KAlMo2O8 in P-3m1 by r2SCAN shifted to the HSE06 gap => static refractive index n(0) 1.86, high-frequency relative permittivity 3.44, refractive index at 589 nm 1.90, long-wavelength refractive-index anisotropy 0.042, birefringence Δn at 589 nm 0.044, Abbe coefficient 30